First-principles data

GGA-PBEsol predicts that Li2CuAl2 in I41/amd has a density ρ of 2.78 g/cm³ and an electronic density of states at the Fermi level N(E_F) of 0.39 per eV per atom.

r2SCAN+D4 gives F6 Hg3 Se2 Si1 in P-3m1 a formation energy per atom of -1.99 eV atom⁻¹.

r²SCAN gives As1 Co1 Li1 in Pnma a formation energy per atom of -0.45 eV atom⁻¹.

r2SCAN+rVV10, for the best-conducting or the mean polarisation gives Bi1 Hg1 Li2 in Fm-3m (remark: above a zero of ε1 at 1.29 eV that is too damped to count) a lowest plasmon resonance energy (max-conductivity or avg. polarization) of 10.81 eV.